First-principles data

Task: estimate the PBEsol ΔSCF on r²SCAN+rVV10 geometries result for an O atom (in C5H7O2; bonded to C, and to Ru of the surface; O-C 1.25 Å, O-surface Ru 2.13 Å) of the adsorbed product of the step Cu(acac)2 → Cu(acac)* + acac* on bare Ru(0001) (coverage 0.99 per nm²) (remark: its lab check passed, but had no case like this; the product may have lower forms).
Answer: core-level O 1s binding energy (from the Fermi level, calibrated to one measured line) 531.37 eV

Q: What does TASK on r²SCAN geometries give for InAs (F-43m) with Sn on 3.7% of the In sites (6.6×10²⁰ cm⁻³) (periodic array of neutral dopants, at the undoped r2SCAN+rVV10 lattice, no spin-orbit coupling) (remark: not checked against measurements)?
A: The Fermi level above the conduction band edge (undoped host with as many electrons in rigid bands) is 1.285 eV and the density of states at the Fermi level (undoped host with as many electrons in rigid bands) is 3.5e+21 per eV per cm³.

Q: What does rev-vdW-DF2//r²SCAN+rVV10 give for the reaction NH2* + H* → NH3(g) (recombinative desorption) at two neighbouring top atoms (Ga-NH2 and Ga-H) on (0001)-oriented GaN with an otherwise H-terminated surface and one Si in place of the nearest top atom of the same kind that is not bound to the reacting site (H on three top atoms in four, 1.05 nm² cell) (remark: not checked against measurements; the surface rearranged as it relaxed)?
A: The reaction energy (to the separated products) is 2.55 eV, the reaction energy (to the adsorbed products, before desorption) is 1.13 eV and the desorption energy of the gaseous product is 1.43 eV.

Task: estimate the DFT-r2SCAN result for indium-doped wurtzite GaN (16.7% of cation sites) ((0001) film at -1% biaxial strain, one quasi-random Ga40In8N48 cell) (remark: the same calculation in r2SCAN+rVV10 missed its lab check).
Answer: optical permittivity perpendicular to c 5.63 and optical permittivity along c 5.89

Task: estimate the ωB97M-V//r²SCAN+rVV10 result for the reaction Hf* + 4 F* + 4 SiBr4(g) → Hf vacancy + HfBr4(g) + 4 SiFBr3(g) at a top Hf atom (originally bonded to 6 F) on amorphous-phase HfF4 (1.39 nm² cell) (remark: r2SCAN+rVV10 missed its lab check on which materials etch; one site of one small amorphous model).
Answer: overall reaction energy per atom removed 1.68 eV

Task: estimate the RPBE result for the vacancy-mediated Ru self-diffusion jump in Ru2Si [No. 62] (2.73 Å jump with fractional vector 0.15, 0, -0.35, from the 4c Ru site whose nearest neighbor is Si at 2.45 Å to the 4c Ru site whose nearest neighbor is Si at 2.44 Å) (remark: not checked against measurements).
Answer: energy barrier 1.99 eV and energy barrier of the reverse jump 1.81 eV

Task: estimate the DFT-r2SCAN result for C on Si's site near the interface of nitrided SiO2 on 4H-SiC(11-20) (0.9 Å into the 4H-SiC from interface 2, at a site bonded to 1 C + 2 N + 1 O) (remark: one site in one model; the same calculation in HSE06 missed its lab check).
Answer: effective correlation energy U (charge 0) 3.25 eV and effective correlation energy U (charge -1) 0.43 eV

Q: What does HSE06 on r²SCAN geometries give for an O atom (bonded to 1 In and 2 Ga at 1.82 to 2.27 Å) in indium gallium oxide (amorphous, 1 In per 1 Ga) (defect-free, quenched sample 4) (remark: such values missed their lab check; a learned potential made the glass)?
A: The quadrupole coupling C_Q of ¹⁷O is 5.42 MHz.